First-principles data

r2SCAN+D3(BJ) predicts that Al$_5$InP$_2$As$_4$ (space group #156) (-1.5% biaxial strain parallel to (0001), zero out-of-plane strain) has a computed electronic band gap of 0.85 eV.
evGW0@r2SCAN predicts that PtSnS$_3$Se (space group #6) has a computed electronic band gap of 1.85 eV.